Ag2Au2Ga [Cmcm] by r2SCAN meta-GGA → interband contribution to ε2 at 0.5 eV 92, interband contribution to ε2 at 0.75 eV 56, interband contribution to ε2 at 1 eV 40, interband contribution to ε2 at 1.25 eV 24, interband contribution to ε2 at 1.5 eV 18, interband contribution to ε2 at 2 eV 10
NbPt4Be3 [P4/mmm] by r2SCAN meta-GGA → interband contribution to ε2 at 0.5 eV 26, interband contribution to ε2 at 0.75 eV 24, interband contribution to ε2 at 1 eV 27, interband contribution to ε2 at 1.25 eV 31, interband contribution to ε2 at 1.5 eV 31, interband contribution to ε2 at 2 eV 23
La2PdGa4Al3 [P-4m2] by r2SCAN meta-GGA → interband contribution to ε2 at 3 eV 14, interband contribution to ε2 at 5 eV 8.1
BaLaNi4Si2 [P-6m2] by r2SCAN meta-GGA → interband contribution to ε2 at 0.5 eV 27, interband contribution to ε2 at 0.75 eV 16, interband contribution to ε2 at 1 eV 17, interband contribution to ε2 at 1.25 eV 18, interband contribution to ε2 at 1.5 eV 16, interband contribution to ε2 at 2 eV 13
Cu4Zn [C2/m] by r2SCAN meta-GGA → interband contribution to ε2 at 0.5 eV 29, interband contribution to ε2 at 0.75 eV 8.1, interband contribution to ε2 at 1 eV 3.7, interband contribution to ε2 at 1.25 eV 2.2, interband contribution to ε2 at 1.5 eV 1.5, interband contribution to ε2 at 2 eV 3.0
ordered Sr0.5Ca0.5RuGe [P4mm] by r2SCAN meta-GGA → interband contribution to ε2 at 3 eV 9.7, interband contribution to ε2 at 5 eV 8.3
LaNiZn11 [C2/m] by r2SCAN meta-GGA → interband contribution to ε2 at 3 eV 14, interband contribution to ε2 at 5 eV 6.4
NaHg6Tl [P4/mmm] by r2SCAN meta-GGA → interband contribution to ε2 at 0.5 eV 91, interband contribution to ε2 at 0.75 eV 46, interband contribution to ε2 at 1 eV 30, interband contribution to ε2 at 1.25 eV 18, interband contribution to ε2 at 1.5 eV 13, interband contribution to ε2 at 2 eV 13
Ca3NiCu2Al6 [R-3m] by r2SCAN meta-GGA → interband contribution to ε2 at 3 eV 10, interband contribution to ε2 at 5 eV 5.7
Ta2NiSi [Amm2] by r2SCAN meta-GGA → interband contribution to ε2 at 3 eV 16, interband contribution to ε2 at 5 eV 12
Rh2ZnB2 [I4/mmm] by r2SCAN meta-GGA → interband contribution to ε2 at 0.5 eV 28, interband contribution to ε2 at 0.75 eV 24, interband contribution to ε2 at 1 eV 23, interband contribution to ε2 at 1.25 eV 14, interband contribution to ε2 at 1.5 eV 12, interband contribution to ε2 at 2 eV 13
half-Heusler CoMnTe by r2SCAN meta-GGA → interband contribution to ε2 at 3 eV 18, interband contribution to ε2 at 5 eV 7.9
Nb3Cu3C [Fd-3m] by r2SCAN meta-GGA → interband contribution to ε2 at 0.5 eV 109, interband contribution to ε2 at 0.75 eV 62, interband contribution to ε2 at 1 eV 43, interband contribution to ε2 at 1.25 eV 33, interband contribution to ε2 at 1.5 eV 27, interband contribution to ε2 at 2 eV 22
Sc4SiC2Bi [P-6m2] by r2SCAN meta-GGA → interband contribution to ε2 at 0.5 eV 9.5, interband contribution to ε2 at 0.75 eV 9.1, interband contribution to ε2 at 1 eV 8.3, interband contribution to ε2 at 1.25 eV 17, interband contribution to ε2 at 1.5 eV 24, interband contribution to ε2 at 2 eV 15
SrMg2In2 [I4/mmm] by r2SCAN meta-GGA → interband contribution to ε2 at 3 eV 14, interband contribution to ε2 at 5 eV 3.0
ScZrCu4Ga2 [P-6m2] by r2SCAN meta-GGA → interband contribution to ε2 at 3 eV 16, interband contribution to ε2 at 5 eV 10
CaPt2 [P63/mmc] by r2SCAN meta-GGA → interband contribution to ε2 at 3 eV 13, interband contribution to ε2 at 5 eV 4.7
YVSi [P4/nmm] by r2SCAN meta-GGA → interband contribution to ε2 at 0.5 eV 21, interband contribution to ε2 at 0.75 eV 22, interband contribution to ε2 at 1 eV 21, interband contribution to ε2 at 1.25 eV 22, interband contribution to ε2 at 1.5 eV 21, interband contribution to ε2 at 2 eV 21
Ca2Zn3In5 [Ibam] by r2SCAN meta-GGA → interband contribution to ε2 at 3 eV 16, interband contribution to ε2 at 5 eV 3.6
Sc3Se4 [C2/m] by r2SCAN meta-GGA → interband contribution to ε2 at 0.5 eV 5.0, interband contribution to ε2 at 0.75 eV 4.9, interband contribution to ε2 at 1 eV 2.7, interband contribution to ε2 at 1.25 eV 1.3, interband contribution to ε2 at 1.5 eV 1.1, interband contribution to ε2 at 2 eV 0.84
Zr8C4O [P-4m2] by r2SCAN meta-GGA → interband contribution to ε2 at 3 eV 10, interband contribution to ε2 at 5 eV 8.3
LaY2As3 [P-3m1] by r2SCAN+rVV10 → interband contribution to ε2 at 0.5 eV 0.35, interband contribution to ε2 at 0.75 eV 4.7, interband contribution to ε2 at 1 eV 10, interband contribution to ε2 at 1.25 eV 10, interband contribution to ε2 at 1.5 eV 11, interband contribution to ε2 at 2 eV 9.6
CrNi2Ir [P4/mmm] by r2SCAN meta-GGA → interband contribution to ε2 at 0.5 eV 81, interband contribution to ε2 at 0.75 eV 64, interband contribution to ε2 at 1 eV 45, interband contribution to ε2 at 1.25 eV 40, interband contribution to ε2 at 1.5 eV 39, interband contribution to ε2 at 2 eV 43
SrPt5 [P6/mmm] by r2SCAN meta-GGA → interband contribution to ε2 at 0.5 eV 112, interband contribution to ε2 at 0.75 eV 55, interband contribution to ε2 at 1 eV 52, interband contribution to ε2 at 1.25 eV 39, interband contribution to ε2 at 1.5 eV 28, interband contribution to ε2 at 2 eV 20
AgSF [P-1] by r2SCAN meta-GGA → interband contribution to ε2 at 3 eV 2.2, interband contribution to ε2 at 5 eV 2.3
ScZrS3 [P21/m] by r2SCAN meta-GGA → interband contribution to ε2 at 0.5 eV 9.8, interband contribution to ε2 at 0.75 eV 17, interband contribution to ε2 at 1 eV 7.8, interband contribution to ε2 at 1.25 eV 5.1, interband contribution to ε2 at 1.5 eV 2.4, interband contribution to ε2 at 2 eV 1.3
HfZrNbPd [P4mm] by r2SCAN meta-GGA → interband contribution to ε2 at 0.5 eV 71, interband contribution to ε2 at 0.75 eV 66, interband contribution to ε2 at 1 eV 50, interband contribution to ε2 at 1.25 eV 36, interband contribution to ε2 at 1.5 eV 28, interband contribution to ε2 at 2 eV 22
SrReO2N [Pmma] by r2SCAN meta-GGA → interband contribution to ε2 at 3 eV 2.9, interband contribution to ε2 at 5 eV 6.7
YbPdGa2 [Cmcm] by r2SCAN meta-GGA → interband contribution to ε2 at 3 eV 11, interband contribution to ε2 at 5 eV 7.9
Ba3Cu2Ga2 [C2/m] by r2SCAN meta-GGA → interband contribution to ε2 at 0.5 eV 46, interband contribution to ε2 at 0.75 eV 36, interband contribution to ε2 at 1 eV 28, interband contribution to ε2 at 1.25 eV 25, interband contribution to ε2 at 1.5 eV 19, interband contribution to ε2 at 2 eV 14
Sr2NiGa [R3m] by r2SCAN+rVV10 → interband contribution to ε2 at 3 eV 3.6, interband contribution to ε2 at 5 eV 1.8
ErPdZn [P-62m] by r2SCAN meta-GGA → interband contribution to ε2 at 0.5 eV 119, interband contribution to ε2 at 0.75 eV 75, interband contribution to ε2 at 1 eV 35, interband contribution to ε2 at 1.25 eV 27, interband contribution to ε2 at 1.5 eV 18, interband contribution to ε2 at 2 eV 11